Computed values

- Lu₂Ba₃S₆ [No. 139]: r2SCAN-L directionally averaged hole effective mass (harmonic mean) 0.753 m₀
- MgCd₄STe₄ [No. 160]: N12 directionally averaged hole effective mass (harmonic mean) 0.224 m₀
- Nb₂Pb₃O₈ [No. 166]: vdW-DF2 directionally averaged hole effective mass (harmonic mean) 1.012 m₀
- Pb₃BaO₄ [No. 107]: HLE16 directionally averaged hole effective mass (harmonic mean) 3.273 m₀
- Ga₅NP₃As [No. 44]: v2-sregTM directionally averaged hole effective mass (harmonic mean) 0.198 m₀
- In₃NaAs₂Te₂ [No. 115]: TASK (remark: doubtful) directionally averaged hole effective mass (harmonic mean) 0.466 m₀
- GeBiTe₃ [No. 162]: SCAN+rVV10 directionally averaged hole effective mass (harmonic mean) 0.220 m₀
- Bi₂KRbF₈ [No. 12]: r2SCAN+D3(BJ) (remark: doubtful) directionally averaged hole effective mass (harmonic mean) 3.556 m₀
- Sr₂Ba₂SSe₃ [No. 47]: WC directionally averaged hole effective mass (harmonic mean) 0.439 m₀, frequency of the highest optical mode at Γ in the computed cell 213.4 1/cm
- Sc₂SbAsO₆ [No. 160]: r2SCAN+D3(BJ) directionally averaged hole effective mass (harmonic mean) 1.806 m₀
- RbCsIBr [No. 44]: GGA-PBEsol directionally averaged hole effective mass (harmonic mean) 1.167 m₀, isotropic shear modulus μ (Hill approximation) 4.98 GPa, modulus of elasticity (Hill average) 12.98 GPa, frequency of the highest optical mode at Γ in the computed cell 87.87 1/cm, alloy formation enthalpy from the P6̄m2 parent compounds CsRbBr₂ and CsRbI₂ 8.452 meV per atom, νH 0.304
- AlSc₂Cs₃Sb₃H₃ [No. 146]: MS1 (remark: doubtful) directionally averaged hole effective mass (harmonic mean) 1.914 m₀
- RaAg₂SiS₄ [No. 121]: OFR2 directionally averaged hole effective mass (harmonic mean) 0.560 m₀
- Bi₂GaInMg₄N₈ [No. 6]: GGA-PBEsol directionally averaged hole effective mass (harmonic mean) 1.296 m₀, isotropic shear modulus μ (Hill approximation) 56.12 GPa, modulus of elasticity (Hill average) 145.7 GPa, νH 0.298, longitudinal acoustic velocity (polycrystalline average) 5.707 km/s
- La₂SiO₅ [No. 141]: r²SCAN (remark: doubtful) directionally averaged hole effective mass (harmonic mean) 3.175 m₀
- AuCaO₂ [No. 12]: TASK directionally averaged hole effective mass (harmonic mean) 0.606 m₀
- BiRhZr [No. 216]: MS0 directionally averaged hole effective mass (harmonic mean) 0.347 m₀
- Cd2HgZnTe3S [Pmm2]: r2SCAN+D3(BJ)+SOC directionally averaged hole effective mass (harmonic mean) 0.129 m₀
- K3AgAu2Cl6 [C2/m]: GGA-PBEsol (remark: doubtful) directionally averaged hole effective mass (harmonic mean) 2.541 m₀
- AuRb₅O₂Te [No. 123]: TASK (remark: doubtful) directionally averaged hole effective mass (harmonic mean) 2.636 m₀
- RbKAsOF₅ [No. 44]: r²SCAN (remark: doubtful) directionally averaged hole effective mass (harmonic mean) 3.628 m₀
- Cd₂GeO₄ [No. 12]: r²SCAN directionally averaged hole effective mass (harmonic mean) 1.806 m₀
- Ga₃Al₃P₄As₂ [No. 156]: LDA directionally averaged hole effective mass (harmonic mean) 0.243 m₀
- ZrCa₂O₄ [No. 55]: GGA-PBEsol directionally averaged hole effective mass (harmonic mean) 1.630 m₀, isotropic shear modulus μ (Hill approximation) 71.62 GPa, modulus of elasticity (Hill average) 181.9 GPa, νH 0.270, longitudinal acoustic velocity (polycrystalline average) 7.272 km/s